r²SCAN gives ScAlGeSe (space group I-4m2) a formation energy of -0.72 eV per atom.
HSEsol+SOC predicts that a 2D form of CaThBr₆ (space group Pmma) (number of layers: 1) (remark: doubtful: a label or description may not fit the structure that was computed) has a computed smallest direct gap of 3.128 eV.
SOGGA gives TiCo₈ (space group I4/mmm) (remark: doubtful: it includes the strain energy of another functional's geometry) a formation energy of -0.09 eV per atom.
GGA-PBEsol gives the (110) surface of RuNi4 (space group I4/m) (11.9 Å film) a density of states within about 0.2 eV of the Fermi level of 1.699 states/eV per atom.
r²SCAN predicts that CoNiIn₁₂ (space group I4/mmm) has a volume of 23.2 Å³ per atom.
r2SCAN+SOC predicts that aluminum at the tin position (Al_Sn) in Nb₅Sn (space group C2/m) (1 in every 4 substituted) (remark: doubtful: it includes the strain energy of another functional's geometry) has a substitution energy of -0.05 eV.
AM05 predicts that Pd₄Au₃In₂ (space group C2/m) has a density of states within about 0.4 eV of the Fermi level of 0.346 states/eV per atom.
PET-MAD-S 1.6 (machine-learned potential) gives Ba₂Au₆ZnGa (space group R-3m) a shear modulus (Hill average) of 19.25 GPa, a Young's modulus (Hill average) of 53.00 GPa, an elastic constant C11 of 110.4 GPa, an elastic constant C12 of 56.79 GPa, an elastic constant C13 of 55.82 GPa and an elastic constant C33 of 91.25 GPa.
N12 gives a neutral boron interstitial (Bᵢ) in CrPd₁₄Ga (space group P4/mmm) (relative to the pure elements, supercell of 32 atoms) (remark: doubtful: it includes the strain energy of another functional's geometry) a formation energy of -1.38 eV.
AM05 predicts that Zr₁₅C₁₁NO₃ (space group Cm) has a density of states within about 0.4 eV of the Fermi level of 0.306 states/eV per atom.
HSE predicts that Ti2Ru3Ni2Al3 (space group P4mm) has a density of states within about 0.2 eV of the Fermi level of 0.193 states/eV per atom.
GGA-PBEsol gives oxygen at the phosphorus position (O_P) in CaCu₄P₂ (space group R-3m) (1 in every 8 substituted) a density of states within about 0.4 eV of the Fermi level of 0.212 states/eV per atom.
r²SCAN gives Fe2PtPdNi2 (space group P4/mmm) a volume of 12.7 Å³ per atom.
r²SCAN gives the (10-11) La₂CuAl₆Si₄ surface (space group R-3m) (slab thickness = 7.2 Å) a mean distance to the nearest neighbour of 2.528 Å, a distance between the film's outermost nuclei of 6.361 Å and a shortest distance between two atoms of 2.400 Å.
LDA predicts that the (10-11) Ca₄S₃ surface (space group R-3m) (slab thickness = 10.2 Å) has a density of states within about 0.2 eV of the Fermi level of 0.404 states/eV per atom.
HSE12s gives the (0 1 0) Ag₂SiTe₃ surface (space group Cmc2₁) (slab thickness = 3.8 Å) an electron affinity of 3.67 eV.